DFT results

| Crystal | Symmetry | Case | Method | Result |
|---|---|---|---|---|
| K2In2PbSn | P4mm | - | MS-PBEl | calculated band gap 0.00 eV |
| CaCu2SiSe4 | I-42m | - | PBEsol | atomic volume 22.6 Å^3/atom |
| CaB2SiO6 | R-3 | under biaxial strain of -1% in the (11-20) plane | PBEsol | lowest zone-center optical phonon frequency (negative if imaginary) 194.7 cm^-1; average high-frequency dielectric constant 3.197; direction-averaged n(0) 1.788 |
| SnCSi | P-3m1 | - | r2SCAN | density 5.046 g/cm^3; average nearest-neighbor distance ⟨dNN⟩ 2.008 Å; unit cell dimension a 3.648 Å; unit-cell parameter c 9.070 Å; average C-site bond length (4 nearest neighbors) 2.148 Å |
| NiRu3Co4 | C222 | - | LDA | net magnetization 0.44 μ_B/atom |
| WZrO4 | Imm2 | - | SOGGA | E_f -2.26 eV per atom |
| Li2BaGeSe2S2 | Fmm2 | cell parameters taken from Li2PbGeSe2S2 | HSE06 | calculated band gap 2.68 eV |
| NaTl2InBr4 | P2/m | - | PET-MAD-S 1.6 (machine-learned potential) | lowest zone-center optical phonon frequency (negative if imaginary) 22.96 cm^-1 |